Computed values

zinc-blende CdTe in F-43m was studied in hybrid DFT (HSE06), where its calculated bandgap equals 1.56 eV. In the lab, CdTe (F-43m) shows a band gap of 1.45 eV (bulk). ZnGaAlO4 in Imma, orthorhombic was studied in DFT (r2SCAN), where its volume per atom equals 9.9 A^3/atom. LaPdSi2 in Cmcm, orthorhombic was studied in anisotropic Eliashberg theory in r²SCAN, where its anisotropic Eliashberg Tc (r2SCAN, with any spin-orbit correction) equals 0.6 K. Within DFT (r2SCAN), the (101) surface of Hf2Pd3P3 in Pnma is found to have an electron work function of 4.64 eV. Within r²SCAN+U, Cu2NiTeO6 in I2_12_12_1, orthorhombic is found to have a phonon mean free path at 50% cumulative lattice thermal conductivity at 300 K (BTE, r2SCAN+U) of 16.0 nm and a Γ_4ph/Γ_total of heat-carrying phonons at 300 K (r2SCAN+U, BTE) of 17.8 %. MgP2 in Pna2_1, orthorhombic was studied in HSEsol, where its high-frequency dielectric constant ε∞ equals 6.55, its lowest Γ-point optical vibrational wavenumber equals 68 cm-1 and its highest optical phonon frequency for q → 0 including the nonanalytic term equals 491 cm-1. Within HSE06+D3, COS in R3m, rhombohedral is found to have a volume per atom of 21.6 A^3/atom. BeGeAs2 in I-42d was studied in Boltzmann equation in r²SCAN+rVV10, where its r2SCAN BTE coherent share of κ_lat at 300 K equals 0.29 %, its lattice thermal conductivity anisotropy ratio κ_max/κ_min at 300 K (BTE, r2SCAN) equals 1.04, its lattice thermal conductivity along the least conductive direction at 300 K (BTE, r2SCAN) equals 45.95 W/m·K, its ⟨Γ/ω⟩ (phonon BTE, r2SCAN, 300 K) equals 0.24 % and its average lattice thermal conductivity at 300 K (r2SCAN+rVV10) equals 47.1 W/m·K. Within r²SCAN+DMFT at 600 K with a fixed double counting, paramagnetic, with an assumed rate for phonons, Co5Os3 in Cmmm, orthorhombic (remark: with mostly assumed scattering) is found to have a dc resistivity ρ at T = 600 K (DMFT) of 26 uOhm cm and a Seebeck coefficient S at T = 600 K from dynamical mean-field theory of 4.2 uV/K. Within the Boltzmann equation for a metal (on r²SCAN's electron-phonon coupling, with PBEsol's spin-orbit correction), Sc2BiS in R-3m, rhombohedral is found to have a 300 K mean free path of conduction electrons of 3.4 nm, a phonon-limited electrical resistivity at 300 K of 59.10 uOhm cm, an electrical resistivity of a square nanowire 8 nm wide at 300 K (r2SCAN, with any SOC correction) of 62.2 uOhm cm, a r2SCAN Drude scattering time τ of electrons at 300 K, including any SOC correction of 7.3 fs, a resistivity anisotropy ρ_max/ρ_min (r2SCAN, with any spin-orbit correction) of 2.82 and a lowest principal value of ρe-ph at 300 K from r2SCAN with any correction for spin-orbit interaction of 46.40 uOhm cm. Within DFT (r2SCAN), ordered Cd0.8Zn0.2Te (120) in I-4, tetragonal is found to have a surface energy of 0.28 J/m². KCu4Se3 in P4/mmm was studied in DFT (PBEsol), where its mass density equals 5.87 g/cm3, its E_hull (compound itself excluded from the hull) equals 19 meV/atom and its DOS(EF) equals 0.35 per eV per atom. thoreaulite (SnTa2O6) was studied in r²SCAN+rVV10, where its mass density equals 8.31 g/cm3, its E_hull (compound itself excluded from the hull) equals -31 meV/atom and its cohesive energy equals 6.93 eV per atom. Ba2NpMoO6 in I4/m, tetragonal was studied in r²SCAN+U, where its magnetization M equals 0.00 μB/atom. GaGeO3 in P-31m, trigonal was studied in DFT (r2SCAN), where its volume per atom equals 12.4 A^3/atom. Within hybrid DFT (HSE06), MgIn2N2 in R-3m, rhombohedral is found to have a calculated bandgap of 1.06 eV. ScTe in P63/mmc was studied in phonons alone in r²SCAN, at 300 K, where its mean free path of conduction electrons at 300 K with the r2SCAN meta-GGA equals 4.2 nm. Within r²SCAN+rVV10, Mo3Se3I in R-3, rhombohedral is found to have a mass density of 6.84 g/cm3, an E_hull (compound itself excluded from the hull) of -2 meV/atom, a cohesive energy of 4.52 eV per atom and a DOS(EF) of 0.68 per eV per atom. Lu2CdSe4 in Fd-3m, cubic was studied in AMSET without the carriers' screening of phonons (r²SCAN's bands fitted to HSE06's, with spin-orbit coupling), where its fraction of hole scattering due to polar phonons in the pure crystal at 600 K equals 98 %, its best-to-worst-axis S²σ ratio at 600 K from AMSET, at the hole concentration that maximises the best-axis S²σ equals 1.0, its p-type PF_max (AMSET, best axis, 600 K) equals 6.2 μW/(cm K²), its AMSET electrical conductivity at 600 K for a hole concentration of 10¹⁹ cm⁻³ equals 13 S/cm and its hole drift mobility μ computed using AMSET at a carrier density of 10¹⁹ cm⁻³ and 600 K equals 8 cm² V⁻¹ s⁻¹. Tb5AsSe5 in C2/m, monoclinic was studied in r²SCAN+rVV10, where its volume per atom equals 25.9 A^3/atom. CoGeS in P2_1/c, monoclinic was studied in DFT (r2SCAN), where its formation energy from the elements equals -0.36 eV per atom. Within r²SCAN+rVV10, Y3AuO (130) in Cmcm, orthorhombic is found to have an electron work function of 3.22 eV. HoCo2Si2 in I4/mmm, tetragonal was studied in r²SCAN+rVV10, where its mass density equals 7.96 g/cm3, its E_hull (compound itself excluded from the hull) equals -95 meV/atom and its DOS(EF) equals 0.41 per eV per atom. Bi3ScO6 in R-3, rhombohedral was studied in r²SCAN+rVV10, where its formation energy from the elements equals -1.93 eV per atom.